Simulation summary

BLYP gives La at the Y position (next to 2 Al, 10 Y and 1 Zn) in Y-Zn-Al compound Y8ZnAl2 (space group P-1) (substitution level 1/24) (remark: doubtful: it includes the strain energy of another functional's geometry) a substitution energy of 0.06 eV.

DFT (LDA) predicts that the (10-10) facet of Mg2Ni3P (magnesium nickel phosphide) (space group P63/mmc) (12.7 Å thin film) has a density of states within about 0.2 eV of the Fermi level of 0.598 states/eV per atom.

DFT (r2SCAN) predicts that Ba at the Sr position in SrPb3Te4 (strontium lead telluride) (space group Cmmm) (substitution level 1/4) has a lattice constant a of 9.353 Å, a lattice constant b of 13.23 Å, a lattice constant c of 4.670 Å, a mean distance from the doped site to its 6 nearest neighbours of 3.409 Å and a change in volume per atom of 1.065 %.

DFT (r2SCAN) gives BeAcGeH (space group P3m1) a lattice constant a of 4.191 Å and a lattice constant c of 4.602 Å.

DFT (r2SCAN) predicts that Mg4La5Al (space group P4/mmm) has a lattice constant a of 3.924 Å and a lattice constant c of 19.97 Å.

hybrid DFT (HSE06) gives a neutral Na-on-Tl antisite defect in Fr2NaTlCl6 (francium sodium thallium chloride) (space group Fm-3m) (relative to the pure elements, supercell of 40 atoms) (remark: doubtful: it includes the strain energy of another functional's geometry) a defect formation energy of 2.80 eV.

hybrid DFT (HSE06) gives NbRu2Al (space group Fm-3m) a density of states within about 0.4 eV of the Fermi level of 0.025 states/eV per atom.

DFT (LDA) predicts that In substituting for Mg (12-fold site) in Mg2Rh (space group P-62m) (1 in 18) has a density of states within about 0.4 eV of the Fermi level of 0.356 states/eV per atom.

When NiO (bunsenite, Fm-3m) is measured, the density is 6.67 g/cm³. DFT (r2SCAN) predicts that nickel oxide (space group P42/mmc) has a lattice constant a of 2.789 Å, a lattice constant c of 4.960 Å, a density of 6.428 g/cm³, a mean distance to the nearest neighbour of 1.866 Å and a mean distance from Ni to its 4 nearest neighbours of 1.866 Å.

DFT (LDA) gives Hf2Ti2CN3 (space group P4/mmm) a density of states within about 0.4 eV of the Fermi level of 0.362 states/eV per atom.

DFT (PBEsol) predicts that Sc2FeAl4Ge2 (scandium iron aluminum germanide) (space group I4/mmm) has a density of states within about 0.2 eV of the Fermi level of 0.449 states/eV per atom, a shear modulus (Hill average) of 58.87 GPa, a Young's modulus (Hill average) of 148.1 GPa, an elastic constant C11 of 179.1 GPa, an elastic constant C12 of 61.91 GPa and an elastic constant C13 of 58.42 GPa.

DFT (PBEsol) predicts that the (010) surface of LaSb2 (space group P21/c) (3.6 Å film) has a surface energy of 0.76 J/m2.

DFT (PBEsol) gives a neutral Pd vacancy (10-fold site) in ScPd7As2 (scandium palladium arsenide) (space group I4/mmm) (30-atom simulation cell) a density of states within about 0.4 eV of the Fermi level of 0.380 states/eV per atom.

hybrid DFT (HSE06) predicts that Hg at the Au position in Ca-Au-In compound CaAu2In (space group Fm-3m) (substitution level 1/16) has a substitution energy of 0.33 eV.

DFT (r2SCAN) predicts that a neutral Si-on-C antisite defect in Sc2Cr2CSi2 (space group C2/m) (relative to the pure elements, supercell of 28 atoms) has a defect formation energy of 2.61 eV.

DFT (r2SCAN) predicts that the Ce-Ir-Ga compound CeIrGa3 (space group Fmm2) has a lattice constant a of 5.972 Å, a lattice constant b of 5.983 Å, a lattice constant c of 10.62 Å, a density of 9.477 g/cm³, a mean distance to the nearest neighbour of 2.581 Å and a mean distance from Ce to its 16 nearest neighbours of 3.312 Å.

hybrid DFT (HSE06) predicts that a neutral Sc vacancy (site 1 of 2) in YSc3Al2N6 (yttrium scandium aluminum nitride) (space group C2/m) (36-atom simulation cell) has a calculated widest gap near the Fermi level of 1.877 eV and a calculated gap between filled and empty levels of 0.000 eV.

DFT (PBEsol) gives Pb4S3Se (space group P21/m) a volume of 26.4 Å³/atom.

r2SCAN+D3(BJ)-ATM gives a neutral La vacancy in La-Rh-Ga compound LaRhGa (space group P4/nmm) (relative to the pure elements, supercell of 24 atoms) a defect formation energy of 3.08 eV.

DFT (PBEsol) gives the (11-20) facet of RbNdO2 (rubidium neodymium oxide) (space group R-3m) (3.6 Å thin film) an ionization energy of 1.67 eV.

DFT (r2SCAN) gives the (11-20) surface of HgAsP (space group R3m) (7.0 Å film) an ionization energy of 4.78 eV.

DFT (PBEsol) predicts that the (100) surface of Ba2InO3F (space group P4/nmm) (8.3 Å film) has an electron affinity of 2.70 eV.

rigid-ion Morse (force field) predicts that the (110) surface of Sr4CaO5 (space group I4/m) (11.3 Å film) has a surface energy of 0.92 J/m2.

hybrid DFT (HSE06) gives a neutral F vacancy (site 1 of 3) in MgMoF5 (magnesium molybdenum fluoride) (space group C2/c) (28-atom simulation cell) (remark: not the ground state) a largest spin moment on one atom of 2.621 μB.

MVS gives a nanosheet of antimony trisulfide (space group P-1) (1-layer-thick film) an electron affinity of 3.09 eV.

PBEsol+SOC gives Sn at the Ta position (site 2 of 2) in LaLuTa2O8 (lanthanum lutetium tantalum oxide) (space group P2) (substitution level 1/4) a net spin moment of the cell of 0.982 μB, a largest spin moment on one atom of 0.248 μB and a largest orbital moment on one atom, in size of 0.007 μB.

DFT (LDA) gives Ta2W3S8Se2 (space group P1) a density of states within about 0.4 eV of the Fermi level of 0.250 states/eV per atom.

DFT (r2SCAN) predicts that a neutral In vacancy (4-fold site) in ScIn2S4 (scandium indium sulfide) (space group Imma) (28-atom simulation cell) has a density of states within about 0.4 eV of the Fermi level of 0.196 states/eV per atom.

hybrid DFT (HSE06) predicts that the (001) facet of baryte (barium sulfate) (3.6 Å thin film) has a mean distance to the nearest neighbour of 1.687 Å, a distance between the film's outermost nuclei of 2.458 Å and a shortest distance between two atoms of 1.466 Å.

DFT (PBEsol) gives Co4Pt3 (space group I4/mmm) (remark: without LO-TO splitting) a top optical phonon of 276 cm-1.

DFT (r2SCAN) predicts that Pb at the Al position in Mn-Ir-Al compound MnIr3Al2 (space group P4/mmm) (substitution level 1/8) has a substitution energy of 4.63 eV.

DFT (r2SCAN) gives Al at the Au position in Ti-Au compound TiAu2 (space group I4/mmm) (substitution level 1/18) a density of states within about 0.4 eV of the Fermi level of 0.579 states/eV per atom, a spin polarisation near the Fermi level of 47.83 %, a net spin moment of the cell of 6.043 μB and a largest spin moment on one atom of 0.708 μB.